DFT results

- L12 TaRh$_3$ (space group #221), neutral Rh vacancy (V$_{\mathrm{Rh}}$), Rh-rich: r2SCAN unrelaxed defect formation energy 3.06 eV, net magnetic moment change Δμ 0.0 Bohr magnetons
- titanium tantalum carbide Ti$_3$TaC$_4$ (space group #221), (100) surface plane, top layer TiTaC$_2$, then Ti$_2$C$_2$ and, on the other side, top layer Ti$_2$C$_2$, then TiTaC$_2$: r2SCAN average surface formation energy 1.75 J/m2, half the trace of the mean surface stress tensor (tensile positive) 3.6 N/m
- α-aluminum oxide, complex of a F substitutional on O and interstitial O (F$_{\mathrm{O}}$–O$_{\mathrm{i}}$): HSE06 (remark: the host may rearrange around F_O–O_i(+1); F_O–O_i(0) has rearranged away from the named sites) metastable (0/+1) CTL above the VBM 3.26 eV, metastable (0/+1) CTL below the CBM 4.84 eV
- Sc4AsSe4 (space group I4/m), (001) surface, ending in Sc4AsSe4 over Sc4AsSe4: r2SCAN WF 3.79 eV
- RhSF (space group #156), N substitutional on S (N$_{\mathrm{S}}$): HSE06 (0/+1) CTL above the VBM 0.25 eV, (0/+1) CTL below the CBM 1.80 eV, (-1/0) CTL above the VBM 1.73 eV, (-1/0) CTL below the CBM 0.32 eV
- silver zinc gallium sulfide AgZn$_3$GaS$_5$ (space group #1), small electron polaron: r2SCAN (remark: no self-trapped carrier was found) polaron binding energy 0.00 eV
- Cu$_2$CdSiTeSe$_3$ (space group #8), (001) surface plane, top layer half a plane of Cu, then 2 Se, from the bulk band edges: HSE06 valence band maximum below the vacuum level 5.38 eV
- scandium molybdenum oxide ScMoO$_4$ (space group #60), (010) surface plane, top layer 2 O, then Mo, from the bulk band edges: HSE06 valence band maximum below the vacuum level 5.37 eV